DFT results

* Ti$_{2}$CO$_{2}$ (space group I$\bar{4}$m2, No. 119), uniaxial strain ε = +1% along [100]: DFT-PBEsol energy difference ΔE with respect to the unstrained lattice 0.695 meV/atom, σ (uniaxial, tension positive) 1.693 GPa
* KNaNiF4 (space group I4mm), -2% uniaxial strain along [110]: PET-OMat-S+D3(BJ) (machine-learned potential) energy difference ΔE with respect to the unstrained lattice 1.158 meV/atom, σ (uniaxial, tension positive) -1.332 GPa
* ordered Cd$_{0.6}$Hg$_{0.4}$Te (space group R3m, No. 160), biaxially strained by +2% in the (100) plane: DFT-PBE energy difference ΔE with respect to the unstrained lattice 4.628 meV/atom, half-trace of the in-plane stress tensor (compression negative) 1.120 GPa
* CrTiZrN$_{3}$ (space group Imm2, No. 44), biaxially strained by +0.5% in the (001) plane: MACE-MPA-0 (machine-learned potential) energy difference ΔE with respect to the unstrained lattice 0.553 meV/atom, half-trace of the in-plane stress tensor (compression negative) 1.713 GPa
* La$_{2}$ZnTi$_{3}$O$_{10}$ (space group I$\bar{4}$m2, No. 119), biaxially strained by +0.8% in the (110) plane: DFT-PBE energy difference ΔE with respect to the unstrained lattice 1.033 meV/atom, half-trace of the in-plane stress tensor (compression negative) 1.869 GPa
* CdPb$_{5}$O$_{6}$, sheet, uniaxial strain ε$_{yy}$ = +0.5%, y in-plane and ⊥ shortest lattice vector: PET-MAD-S 1.6 (machine-learned potential) energy difference ΔE with respect to the unstrained lattice 0.022 meV/atom, in-plane uniaxial stress (+ tensile, − compressive) 0.040 N/m
* ordered Ge$_{0.25}$Si$_{0.75}$O$_{2}$ (space group C2, No. 5), uniaxial strain ε = -2% along [001]: DFT-PBEsol energy difference ΔE with respect to the unstrained lattice 1.152 meV/atom, σ (uniaxial, tension positive) -0.805 GPa
* WMoO6 (space group P21), +3.38% shear strain between [100] and [010]: PET-OMat-S (machine-learned potential) energy difference ΔE with respect to the unstrained lattice 2.771 meV/atom, shear component of the stress tensor 1.849 GPa
* Ag5CuSn2 (space group Pm), +2% uniaxial strain along [010]: DFT (r2SCAN) (remark: doubtful) energy difference ΔE with respect to the unstrained lattice 1.773 meV/atom
* Ta$_{2}$VMoP$_{4}$ (space group Pm, No. 6), uniaxial strain ε = -2% along [010]: PET-OMAD-S (machine-learned potential) energy difference ΔE with respect to the unstrained lattice 3.405 meV/atom, σ (uniaxial, tension positive) -3.702 GPa
* Mn$_{2}$Fe$_{3}$Ni$_{5}$ (space group P2/m, No. 10), under biaxial strain of +3% in the (001) plane, other dimensions fixed: MACE-MPA-0 (machine-learned potential) energy difference ΔE with respect to the unstrained lattice 21.22 meV/atom, half-trace of the in-plane stress tensor (compression negative) 9.023 GPa
* InGaSe2 (space group I222), +3.6% biaxial strain in the (001) plane: DFT-PBEsol energy difference ΔE with respect to the unstrained lattice 12.51 meV/atom, half-trace of the in-plane stress tensor (compression negative) 2.260 GPa
* ordered Si$_{0.5}$Ge$_{2.5}$N$_{4}$ (space group R$\bar{3}$m, No. 166), [11$\bar{2}$0], [1$\bar{1}$00] shear strain component = +2.25%: MACE-MPA-0 (machine-learned potential) energy difference ΔE with respect to the unstrained lattice 2.743 meV/atom, shear component of the stress tensor 3.946 GPa
* ScBN2 (space group Cm), +1.6% biaxial strain in the (100) plane: MACE-MPA-0 (machine-learned potential) energy difference ΔE with respect to the unstrained lattice 7.197 meV/atom, half-trace of the in-plane stress tensor (compression negative) 5.928 GPa
* arsenic(III) sulfide (space group P$\bar{1}$, No. 2), uniaxial strain ε = -0.75% along [100]: MACE-MPA-0+D3(BJ) (machine-learned potential) (remark: doubtful: a label or description may not fit the structure that was computed) energy difference ΔE with respect to the unstrained lattice 0.116 meV/atom, σ (uniaxial, tension positive) -0.244 GPa
* CaLa2S4 (space group I-42d), +2% biaxial strain in the (001) plane, other dimensions held: SevenNet-0 (machine-learned potential) energy difference ΔE with respect to the unstrained lattice 7.919 meV/atom, half-trace of the in-plane stress tensor (compression negative) 2.523 GPa